{"compound": "NaNbS2", "space_group": "No. 187", "system": "(0001) plane strained biaxially by -3%", "method": "LDA+SOC", "electron effective mass [m_e]": 0.45}